First-principles data

When B for Si in the film (site 4, with 3 Ti, 2 Ge and 2 Si as neighbours) at a contact of amorphous Ti0.50(Si,Ge)0.50 on Si0.5Ge0.5, sample 4 is calculated with HSE06+SOC, the segregation energy relative to the bulk is -0.657 eV and the change in electron barrier height (ΔΦ_B,n) is -0.081 eV.
When Si0.5Ge0.5 contacted by amorphous Ti0.50(Si,Ge)0.50 with selenium substituted for germanium at site 5 of the film (adjacent to 3 Ti, 1 Ge and 1 Si, wide sample 10) is calculated with r2SCAN (VASP, relaxed), the segregation energy relative to the bulk is -2.80 eV, the change in electron barrier height (ΔΦ_B,n) is -0.0355 eV and the volume increase due to the dopant is -0.159 Å3.
We ran PET-MAD (a learned potential) on the Mo Σ17(410) GB (configuration 2) with S substituting for Mo at the compressed site and found that its segregation energy per defect is -3.36 eV, its specific grain-boundary energy is 0.757 J/m² and its excess free volume is 0.406 Å.
We ran PET-MAD (a learned potential) on C migration along the Pb–Si³⁺–O path at the Si(110)/SiO2 interface under -2.0% strain, with Pb replacing Si⁰ (model G, entry 7, Si–Si bond length 2.42 Å, Si–O–Si angle 128°) and found that its formation energy referenced to the atom in crystalline Si is -0.336 eV and its net energy change on hopping is 4.27 eV.